Ti2SSe2Te in P3m1, No. 156 by rVV10 (remark: without LO-TO splitting) -> highest phonon wavenumber at q = 0 (without LO–TO splitting) 321 cm⁻¹